DFT results

α-quartz GeO2 (space group P3121, #152), fluorine–aluminum complex (F_O–Al_Ge), in its lowest form at each charge by HSE06 hybrid DFT (remark: the supercell may bias an open shell's anisotropy; not checked against measurements) → dE_f/dε_∥ ((001) biaxial strain, tension positive, charge state +1, E_F = E_VBM) 4 meV/%, strain sensitivity of the defect formation energy under [100] uniaxial tensile stress, signed minimum over orientations (q = +1, Fermi level at VBM) -1 meV/%, formation energy change per unit tensile strain under [100] uniaxial stress, highest value over orientations, q = +1, E_F at the valence band maximum 5 meV/%
beta-Si3N4, carbon–aluminum complex (C_N–Al_Si), in its lowest form at each charge by HSE06 hybrid DFT (remark: the pair may not be bound; the supercell may bias an open shell's anisotropy; not checked against measurements) → dE_f/dε_∥ ((001) biaxial strain, tension positive, charge state -1, E_F = E_VBM) -166 meV/%, strain sensitivity of the defect formation energy under [100] uniaxial tensile stress, signed minimum over orientations (q = -1, Fermi level at VBM) -58 meV/%, formation energy change per unit tensile strain under [100] uniaxial stress, highest value over orientations, q = -1, E_F at the valence band maximum -35 meV/%
corundum (Al2O3), vacancy–gallium complex (v_O–Ga_Al), in its lowest form at each charge by HSE06 hybrid DFT (remark: the supercell may bias an open shell's anisotropy; not checked against measurements) → dE_f/dε_∥ ((001) biaxial strain, tension positive, charge state -1, E_F = E_VBM) -164 meV/%, strain sensitivity of the defect formation energy under [100] uniaxial tensile stress, signed minimum over orientations (q = -1, Fermi level at VBM) -109 meV/%, formation energy change per unit tensile strain under [100] uniaxial stress, highest value over orientations, q = -1, E_F at the valence band maximum 19 meV/%
cubic Y2O3 (space group Ia-3), Sc on Y's site, in its lowest form at each charge by r2SCAN meta-GGA (remark: the supercell may bias an open shell's anisotropy; not checked against measurements) → minimum dE_f/dε over defect orientations for biaxial tensile strain in the (001) plane, q = -1, E_F at the VBM 41 meV/%, max. slope of formation energy vs. (001) biaxial tensile strain across orientational variants of the defect, q = -1, E_F = VBM 44 meV/%, strain sensitivity of the defect formation energy under [110] uniaxial tensile stress, signed minimum over orientations (q = -1, Fermi level at VBM) -2 meV/%, formation energy change per unit tensile strain under [110] uniaxial stress, highest value over orientations, q = -1, E_F at the valence band maximum 35 meV/%
α-quartz SiO2 (space group P3221), Al on Si's site next to S on O's site, in its lowest form at each charge by HSE06 hybrid DFT (remark: the supercell may bias an open shell's anisotropy; not checked against measurements) → slope of the defect formation energy versus biaxial strain in the (001) plane (tensile positive) for charge state 0 -89 meV/%, rate of change of the formation energy with uniaxial-stress tensile strain along [100], q = 0, lowest value over orientations -72 meV/%, strain sensitivity of the defect formation energy under [100] uniaxial tensile stress, signed maximum over orientations (q = 0) -13 meV/%
monoclinic Ga2O3, titanium–beryllium complex (Ti_Ga–Be_Ga), in its lowest form at each charge by r2SCAN meta-GGA (remark: the supercell may bias an open shell's anisotropy; not checked against measurements) → dE_f/dε_∥ ((001) biaxial strain, tension positive, charge state -1, E_F = E_VBM) 34 meV/%, strain derivative of the defect formation energy under uniaxial tension along [100], charge state -1, Fermi level at the VBM 2 meV/%
m-HfO2, hydrogen–scandium complex (H_i–Sc_Hf), in its lowest form at each charge by HSE06 hybrid DFT (remark: the supercell may bias an open shell's anisotropy; not checked against measurements) → dE_f/dε_∥ ((001) biaxial strain, tension positive, charge state +1, E_F = E_VBM) -61 meV/%, strain derivative of the defect formation energy under uniaxial tension along [100], charge state +1, Fermi level at the VBM -17 meV/%
Si2N2O (space group Cmc21), Al on Si's site next to a vacancy of N, in its lowest form at each charge by DD-r2SCAN (remark: the supercell may bias an open shell's anisotropy; not checked against measurements) → dE_f/dε_∥ ((001) biaxial strain, tension positive, charge state -1, E_F = E_VBM) -18 meV/%, strain derivative of the defect formation energy under uniaxial tension along [100], charge state -1, Fermi level at the VBM -57 meV/%
monoclinic ZrO2 (space group P21/c, #14), titanium–lanthanum complex (Ti_Zr–La_Zr), in its lowest form at each charge by r2SCAN meta-GGA (remark: the supercell may bias an open shell's anisotropy; not checked against measurements) → dE_f/dε_∥ ((001) biaxial strain, tension positive, charge state -2, E_F = E_VBM) -216 meV/%, strain derivative of the defect formation energy under uniaxial tension along [100], charge state -2, Fermi level at the VBM -132 meV/%